monoclinic V₄Ba₃O₁₃ (space group C2/c); r²SCAN; magnetic moment: 0.00 μ_B/atom
orthorhombic CrScOSe₂ (space group Pnma); r²SCAN; magnetic moment: 0.60 μ_B/atom
TiV2O7 (space group Pa-3); HSE06; magnetic moment: 0.00 μ_B/atom
Hf4NiP (space group P4/mcc); r²SCAN; magnetic moment: 0.00 μ_B/atom
orthorhombic LiNaTe (space group Pnma); HSE06+D3; magnetic moment: 0.00 μ_B/atom
orthorhombic NbTa₄B₆ (space group Cmmm); r²SCAN; magnetic moment: 0.00 μ_B/atom
AgIn2AsS2 (space group Cc); r²SCAN; magnetic moment: 0.00 μ_B/atom
rhombohedral Cu₂NiSc (space group R3̄m); r²SCAN; magnetic moment: 0.00 μ_B/atom